compound	space group	system	functional	remark	distance between the Ru-Ru neighbours that the load stretches most (at 0% tensile strain) [Å]	distance between the Ru-Ru neighbours that the load stretches most (at 1% tensile strain) [Å]	distance between the Ru-Ru neighbours that the load stretches most (at 2.5% tensile strain) [Å]	distance between the Ru-Ru neighbours that the load stretches most (at 5% tensile strain) [Å]	distance between the Ru-Ru neighbours that the load stretches most (at 7.5% tensile strain) [Å]	distance between the Ru-Ru neighbours that the load stretches most (at 10% tensile strain) [Å]
ruthenium	P6₃/mmc	ordered alloy with Cd substituting for 1 of 16 Ru atoms, neutral Ru15Cd cell of symmetry P-6m2, in tension along [0001], other stresses relaxed	r²SCAN	run without spin, though a magnetic state lies lower at the highest stress	2.659	2.676	2.703	2.754	2.838	2.951